- amorphous InGaZnO4 (cooled at 3 K/ps), O atom (neighbours Zn at 1.91 Å (which has 4 O), Zn at 1.97 Å (4 O), In at 2.02 Å (6 O)), defect-free, quenched sample 2, rearranged to a lower form, 1 eV broadening, energy scale calibrated to ZnO's measured peak: r2SCAN with a full core hole (remark: such values missed their lab check; a learned potential made the glass) O K-edge XAS peak position (5th of 5 peaks) 546.9 eV